[DFT-r2SCAN] substitutional B on Si sites at the (011) twin boundary of C54-TiSi2, 1 solute atom per 1.13 nm², axes chosen with a < b < c (remark: not checked against measurements): energy change on moving the solute from a substitutional site in bulk TiSi2 to the most stable segregation site = -0.58 eV